DFT results

[HSE06 hybrid DFT] Si5C7 (Pm), As substituting for Si (site 5 of 5), 1 in 20 (remark: doubtful: it includes the strain energy of another functional's geometry): energy of substitution = 2.6 eV
[MACE-MPA-0 (machine-learned potential)] skutterudite YRu4P12, chlorine-on-phosphorus substitution, substituted fraction x = 1/24: energy of substitution = 1.0 eV
[mTASK] Pt4Al3In3 (Cm): D(E) averaged from about 0.4 eV below to about 0.4 eV above EF = 0.169 states/eV per atom
[AM05] Zr6RuSe2 (P-62m): average volume per atom = 19 Å3/atom
[r2SCAN meta-GGA] Ba5Pb3O8 (I4mm, #107) (remark: doubtful: it includes the strain energy of another functional's geometry): ΔE_mix vs. P4/nmm PbO and P4/nmm BaO = -4.588 meV/atom
[r2SCAN meta-GGA] Y3AlN (Pm-3m), In substituting for Al, 1 in 8: energy of substitution = -0.6 eV
[DFT-LDA] Pd4CuSn (C2/m), (010) surface, 8.6 Å film: work function Φ = 4.6 eV
[DFT (PBEsol)] CoNiCu2 (P3m1, #156), (11-20) surface plane, 7.4 Å thick film: mean nearest-neighbour distance = 2.384 Å, slab thickness between the outermost nuclei = 6.147 Å, min. internuclear distance = 2.298 Å